Simulation summary

r²SCAN predicts that a Sn-for-Se substitution in ZnSe (charge q = 0, 2S = 2) (remark: rough, as its electronic state depends on the k-points) has an off-center displacement of Sn of 0.05 Å.